Task: estimate the r²SCAN result for Na7Sr8Mg9 (P-3m1).
Answer: mean linear thermal expansion at 300 K in the full quasi-harmonic approximation by r2SCAN 30.9 10⁻⁶/K, share of the positive part of the expansion at 300 K that modes with a negative Grüneisen parameter cancel, by r2SCAN 0.00 % and adiabatic warming under pressure at 300 K by r2SCAN 21.4 K/GPa

Task: estimate the r²SCAN result for LiNi3 (Pm-3m).
Answer: mean linear thermal expansion at 300 K in the full quasi-harmonic approximation by r2SCAN 15.5 10⁻⁶/K, share of the positive part of the expansion at 300 K that modes with a negative Grüneisen parameter cancel, by r2SCAN 0.00 % and product of Young's modulus and the square of r2SCAN's mean linear expansion at 300 K 33.0 J/(m³ K²)

Task: estimate the r2SCAN+rVV10 result for GeP3 (R-3m).
Answer: mean linear thermal expansion at 300 K in the full quasi-harmonic approximation by r2SCAN 12.0 10⁻⁶/K, share of the positive part of the expansion at 300 K that modes with a negative Grüneisen parameter cancel, by r2SCAN 2 % and product of Young's modulus and the square of r2SCAN's mean linear expansion at 300 K with dispersion forces 12.4 J/(m³ K²)